the (101) surface of polar orthorhombic (Pca21) ZrO2, polar axis c, with water at a chemical potential of -1.5 eV from a free molecule's energy at 0 K, lowest termination found, mean of both sides, with H⁺ taken off on the polarization's positive face and H⁺ added on its negative one | r2SCAN+rVV10 (remark: not checked against measurements) | water coverage: 5.4 H2O per nm²
(110) surface of tetragonal (P42/nmc) HfO2, indexed on the primitive cell, with water at a chemical potential of -1.0 eV from a free molecule's energy at 0 K, lowest termination found | r2SCAN+rVV10 (remark: not checked against measurements) | water coverage: 7.7 H2O per nm²
(110) surface of Pca2_1 Hf0.5Zr0.5O2, polar axis c, with water at a chemical potential of -1.0 eV from a free molecule's energy at 0 K, lowest termination found | r2SCAN+rVV10 (remark: not checked against measurements) | water coverage: 8.1 H2O per nm²